Compound & Case & Functional & Remark & Result \\
\hline
BCl(a) → B(a) + Cl(a) dissociation step on the Mo(321) facet & - & rev-vdW-DF2 & not checked against measurements & reaction energy for separately adsorbed reactants and products -0.77 eV \\
amorphous SiO2 with 4.1 OH per nm² & reaction O-H* + O-SiCl3* → (O)2SiCl2* + HCl (later ligand exchange; following O-H* + SiCl4 → O-SiCl3* + HCl; the grafted Si is bonded to one O of the surface), 1.45 nm² cell & r²SCAN+rVV10 & not checked against measurements; one patch of a glass that a learned potential made & energy of reaction to the separated products 0.36 eV; energy change of reaction up to the adsorbed products 0.12 eV; product desorption energy 0.25 eV \\
C$_2$H$_4$* ⟶ CH$_2$CH* + H* at the Si-terminated (011) facet of RhSi (MnP structure type, lattice constants b < a < c) & - & optB88-vdW//rev-vdW-DF2 & not checked against measurements & reaction energy for separately adsorbed reactants and products 0.33 eV \\
AlH(a) → Al(a) + H(a) dissociation step on the Ru(0001) facet & - & optB88-vdW//rev-vdW-DF2 & this method puts whole depositions too far uphill & reaction energy for separately adsorbed reactants and products -0.18 eV \\
Cl/Si$_{0.5}$Ge$_{0.5}$(100)-(2×1) at a coverage of one Cl on each dimer atom & etch step (*Ge)SiCl3 + *Ge-Cl → *Ge-*Ge + SiCl4(g), where the two that stay were already bonded before the step (SiCl4 leaving, with a neighbour's Cl; once the site has reacted with 2 HCl), four-coordinate Si site, Si-Cl = 2.03/2.03/2.04 Å and Si-Ge = 2.43 Å in the initial state, 2.43 Å bond dissociates, 1.22 nm² periodic cell & HSE06-D3(BJ)//r²SCAN+rVV10 & not checked against measurements; includes the strain of a crowded layer; may include the relief of strain in an etched pit; one random arrangement of the alloy & reaction energy (to the adsorbed products, before desorption) 0.32 eV \\
dissociation of adsorbed O$_3$ into adsorbed O$_2$ and O on Cu(111) & - & RPBE//rev-vdW-DF2 & not checked against measurements & reaction energy for separately adsorbed reactants and products -1.41 eV \\
transformation of surface-bound MoO(NH$_2$)Cl into surface-bound MoO(HCl)(NH) on the Mo/N-terminated (001) facet of β-phase Mo$_2$N & - & RPBE//rev-vdW-DF2 & this method puts whole depositions too far uphill & reaction energy for separately adsorbed reactants and products 1.59 eV \\
Si(100)-(2×1), with one H on each dimer atom & reaction Si-H* + SiCl4 → Si-Cl* + SiHCl3, 1.18 nm² cell & r²SCAN+rVV10 & not checked against measurements & energy change of reaction from isolated reactants to adsorbed products -0.35 eV; reaction energy from the separated reactants to the separated products -0.06 eV; by-product desorption energy 0.29 eV \\
the reaction CH3CHCH2* → CH2CHCH2* + H* on Ir(111) & - & optB88-vdW//rev-vdW-DF2 & not checked against measurements & reaction energy for separately adsorbed reactants and products -0.29 eV \\
silicon (amorphous, hydrogenated, 10 at.% H, cell formula H$_{12}$Si$_{108}$) & reaction Si-Si + H2 → Si-H + H-Si of one molecule with one Si-Si bond, local geometry of one bond chosen for a low-lying saddle point: length 2.37 Å, target Si attached to 4 Si, departing Si attached to 4 Si at 84°, 121° and 131° relative to the bond & rev-vdW-DF2 on r²SCAN+rVV10 geometries & the same calculation in r2SCAN+rVV10 missed its lab check on reaction energies; a learned potential made the glass; some cells of the glass have a lower form & energy of the product minus that of the free molecule plus the empty glass 0.34 eV \\
amorphous Si$_3$N$_4$ with 4.3×10¹⁴ cm⁻² NH$_2$ and 4.3×10¹⁴ cm⁻² NH & reaction N-H* + SiMe2(NMe2)2 → N-SiMe2(NMe2)* + HNMe2 (SiMe2(NMe2)2 = bis(dimethylamino)dimethylsilane), 1.16 nm² surface unit cell & optB88-vdW//r²SCAN+rVV10 & not checked against measurements; its edge-sharing tetrahedra may be unusually reactive; one patch of a glass that a learned potential made; the slab has a lower form & energy change of reaction from isolated reactants to adsorbed products -1.08 eV; reaction energy from the separated reactants to the separated products -0.56 eV; by-product desorption energy 0.52 eV \\
bare W(110) & reaction [C5H4N]* + Mo(PhEt)2 → [C5H4N]Mo(PhEt)* + PhEt (Mo(PhEt)2 = bis(ethylbenzene)molybdenum) at a full inhibitor layer of pyridine (bound by pyridine → C5H4N* + ½ H2; 4.7 per nm²), less one molecule per cell,, 1.48 nm² cell & r²SCAN+rVV10 & not checked against measurements; a spectator ligand has slipped on or left its metal; a structure isn't fully relaxed & energy change of reaction from isolated reactants to adsorbed products -2.52 eV; reaction energy from the separated reactants to the separated products -1.87 eV \\
the reaction CHCHCO* → CHCHC* + O* on Rh(211) & - & rev-vdW-DF2 & not checked against measurements & reaction energy for separately adsorbed reactants and products -0.47 eV \\
RuAl(110) with 6.0 Cl per nm² on its terrace & etch step *AlCl2 + *Cl → AlCl3(g) (the Al is an adatom, and takes Cl from the terrace), 1.00 nm² cell & rev-vdW-DF2//r²SCAN+rVV10 & not checked against measurements; its electronic state is in doubt; r2SCAN+rVV10's magnetism here may be an artefact & net reaction energy after product desorption 2.11 eV; ΔE to the adsorbed final state, prior to desorption 0.09 eV; E$_{des}$ of the gaseous product 2.01 eV; reaction energy to the adsorbed product in its most stable configuration found 0.10 eV; energy cost of releasing the gaseous product from its lowest adsorbed form found 2.00 eV \\